First-principles data

Q: What does r2SCAN+rVV10 give for Ta₂Co (100) in I4/mcm (film thickness 9.1 Å)?
A: The electron work function is 3.75 eV.

Task: estimate the DFT-PBEsol result for SrCaY₄O₈ in Amm2.
Answer: formation energy from the elements -3.44 eV atom⁻¹

Q: What does r2SCAN+SOC give for RbMgAgTe₂ (100) in I-4m2 (film thickness 9.0 Å) (remark: doubtful: it includes the strain energy of another functional's geometry)?
A: The surface energy σ is 0.35 J m⁻².

Task: estimate the DFT-r2SCAN result for the (11-20) surface of CrTiHfN3 in P3m1 (9.2 Å film) (remark: not the ground state; doubtful: it includes the strain energy of another functional's geometry).
Answer: surface energy σ 2.63 J m⁻²

Task: estimate the DFT-PBEsol result for the (100) surface of Rh5Ge3 in Pbam (10.8 Å film).
Answer: surface energy σ 1.73 J m⁻²

Q: What does DD-PBE0 give for Rb₃BiS₄ in I-43m?
A: The calculated VBM–CBM gap is 3.35 eV.

Q: What does r2SCAN+SOC give for Nb2CuC in P63/mmc?
A: The density of states N(E) averaged over approximately E_F ± 0.4 eV is 0.622 states/eV per atom.

Task: estimate the DFT-HSE06 result for Cs₂SnBrCl₃I₂ in Fmm2.
Answer: average nearest-neighbor distance for chlorine atoms 2.466 Å

Q: What does SevenNet-0 (machine-learned potential) give for CaY₄Rh₅ (101) in P4/mmm (film thickness 10.0 Å)?
A: The surface energy σ is 1.49 J m⁻².

Q: What does r2SCAN+SOC give for a neutral Ba vacancy in BaSrMg4 in F-43m (24-atom cell)?
A: The density of states N(E) averaged over approximately E_F ± 0.4 eV is 0.789 states/eV per atom.

Task: estimate the DFT-r2SCAN result for Zr₂N₂O (101) in I4/mmm (film thickness 7.5 Å).
Answer: ionization potential 5.09 eV

Task: estimate the HISS result for vanadium on the tin site in BaCu₂SnSe₄ in Ama2 (1/4 substitution).
Answer: calculated highest occupied to lowest unoccupied eigenvalue gap 1.337 eV, net spin magnetization integrated over the cell 1 μB and largest on-site spin moment 1.394 μB

Task: estimate the DFT-HSE06 result for In substituting for Sn in CdGa2SnO6 in C2/c (1 in 4).
Answer: calculated largest E_g near the Fermi energy 2.515 eV, calculated highest occupied to lowest unoccupied eigenvalue gap 0.260 eV, net spin magnetization integrated over the cell 1 μB and largest on-site spin moment 0.323 μB

Task: estimate the r2SCAN+D3(BJ)-ATM result for NbW2S3Te3 in Cm.
Answer: density of states N(E) averaged over approximately E_F ± 0.4 eV 0.323 states/eV per atom

Q: What does DFT-HSE06 give for Ba₂SeTe (110) in P4/mmm (film thickness 16.9 Å)?
A: The surface energy σ is 0.25 J m⁻².

Q: What does rMS-RPBEl give for cadmium on the titanium site in Ti₂Ag in I4/mmm (with 5.56% cadmium)?
A: The density of states N(E) averaged over approximately E_F ± 0.4 eV is 0.728 states/eV per atom.

Q: What does HSEsol give for NaAcTe₂ in R-3m?
A: The calculated largest E_g near the Fermi energy is 2.331 eV and the calculated highest occupied to lowest unoccupied eigenvalue gap is 2.331 eV.

Q: What does DFT-PBEsol give for a film with its surfaces parallel to the (11-20) planes of VGaO₂ (film thickness ~8 Å, plane indexed on the ordered lattice, Al replacing the outermost Ga atoms)?
A: The electron work function is 3.46 eV.

Task: estimate the DFT (LDA) result for Tl₂ZnF₄ (100) in I4/mmm (film thickness 10.3 Å).
Answer: surface energy σ 0.43 J m⁻²

Q: What does DFT-PBEsol give for CoCu2Al8 in C2/m (remark: without LO-TO splitting)?
A: The ω_max(Γ) is 389 cm⁻¹.

Q: What does optB88-vdW give for BaPtGaPbGe in Aem2?
A: The density of states N(E) averaged over approximately E_F ± 0.4 eV is 0.414 states/eV per atom.

Task: estimate the DFT-PBEsol result for aluminum on the arsenic site in Zr₃CAs in Cmcm (1/6 substitution).
Answer: substitution energy 2.45 eV

Q: What does DFT-PBEsol give for SrHfPt in P4/nmm?
A: The V/N is 26.4 Å^3/atom.

Q: What does DFT-PBEsol give for a neutral xenon interstitial defect in BaIrP in P2₁3 (48-atom supercell)?
A: The density of states N(E) averaged over approximately E_F ± 0.4 eV is 0.319 states/eV per atom.

Task: estimate the DFT-PBEsol result for NiAl2O4 in Fd-3m.
Answer: lattice parameter along the a axis 8.069 Å
Measurements on it find a = 8.061 Å (H1_1 (spinel type), diffraction).

Q: What does DFT (LDA) give for phosphorus on the sulfur site (site 1 of 2) in Hf₃ZrS₂Se₆ in P3m1 (1/8 substitution) (remark: doubtful: it includes the strain energy of another functional's geometry)?
A: The substitution energy is 2.35 eV.

Task: estimate the DFT (LDA) result for the (010) surface of Ca2GaAl2 in C2/m (6.7 Å film) (remark: doubtful: it includes the strain energy of another functional's geometry).
Answer: surface energy σ 0.99 J m⁻²

Q: What does HISS give for Ta₂WMn (110) in Fm-3m (film thickness 4.4 Å)?
A: The calculated VBM–CBM gap is 0.00 eV.

Task: estimate the DFT-HSE06 result for Pt₂Cu₁₃ (010) in P-1 (film thickness 10.7 Å) (remark: doubtful: it includes the strain energy of another functional's geometry).
Answer: surface energy σ 1.73 J m⁻²

Task: estimate the DFT-PBEsol result for Pd₂Au₂Bi (100) in P4/mbm (film thickness 3.6 Å).
Answer: electron work function 4.89 eV

Task: estimate the r2SCAN+rVV10 result for SrFeO₂Cl in C2/m (remark: not the ground state; doubtful: it includes the strain energy of another functional's geometry).
Answer: formation energy from the elements -2.36 eV atom⁻¹

Q: What does DFT-r2SCAN give for a neutral titanium-site vacancy (site 4 of 4) in Ti₄WAl₂C₃ in R3m (40-atom supercell)?
A: The mean radial displacement of the defect's first coordination shell (positive outward) is 0.049 Å and the largest host-atom relaxation distance is 0.060 Å.